DFT results

| Compound | Symmetry | Case | Theory | Remark | Result |
|---|---|---|---|---|---|
| AgAuPt₂Sc₄ | R3̄m, No. 166 | (112̄0) slab, slab thickness = 9.3 Å | r2SCAN+SOC | - | density of states within about 0.2 eV of the Fermi level 0.763 states/eV per atom |
| NbPd2Al | P4/mmm | neutral Nb-on-Pd antisite, 32-atom cell, from the pure elements | mBEEF | doubtful: it includes the strain energy of another functional's geometry | formation energy 1.64 eV |
| Rh₆IrFe₂ | C2/m, No. 12 | - | PBEsol | - | density of states within about 0.2 eV of the Fermi level 1.218 states/eV per atom; spin polarisation near the Fermi level 20.70 %; shear modulus (Hill average) 132.3 GPa; Young's modulus (Hill average) 341.1 GPa; largest spin moment on one atom 2.665 μB; Poisson's ratio (Hill average) 0.289 |
| Co₄Ir₃ | Imm2, No. 44 | - | BEEF-vdW | not the ground state | density of states within about 0.4 eV of the Fermi level 1.308 states/eV per atom; spin polarisation near the Fermi level -18.27 %; largest spin moment on one atom 1.616 μB |
| BiZrSc | I4/mmm, No. 139 | point defect Hf_Zr, 1 of 10 replaced | r²SCAN | - | lattice constant a 4.235 Å; lattice constant c 16.20 Å; mean distance from the doped site to its 12 nearest neighbours 3.200 Å; change in volume per atom -0.110 % |
| NbW2MoS8 | Pmm2 | neutral W vacancy (site 1 of 2), 24-atom cell | HSE06+D3(BJ) | - | density of states within about 0.4 eV of the Fermi level 0.344 states/eV per atom |
| Zn₂AuMg | I4̄m2, No. 119 | (1 0 0) slab, slab thickness = 10.1 Å | rev-vdW-DF2 | - | density of states within about 0.2 eV of the Fermi level 0.339 states/eV per atom |
| Pt₃Co | Pmmm, No. 47 | (1 1 0) slab, slab thickness = 8.8 Å | vdW-DF | - | density of states within about 0.2 eV of the Fermi level 1.281 states/eV per atom; spin polarisation near the Fermi level -32.82 %; largest spin moment on one atom 2.020 μB |